DFT results

r2SCAN+rVV10 with dielectric-dependent hybrid r2SCAN band edges predicts that a film of CuGaSe2(110) on GaP(110) (remark: this method missed its lab check) has a CBO (CuGaSe2 − GaP) of -0.70 eV. r2SCAN+rVV10 predicts that Zr(0001) on a Ta-terminated Ta2B(001) substrate has an interfacial work of separation of 4.07 J/m^2, an adhesion energy Wad (capped at twice the metal's surface energy) of 3.90 J/m^2, an angle of contact of 0 deg and an equilibrium interface separation deq of 2.53 Å. r2SCAN with HSE06's opening gives amorphous SiO2/largely crystalline HfO2 with a layer of Ge-Pm oxide containing 75% Ge and 25% Pm (remark: a learned potential made the glass; 4f levels left out) a calculated band gap of the slab of 4.765 eV. r2SCAN gives MoRh3 on GaP(001) an interface energy per unit area of 0.49 J/m^2.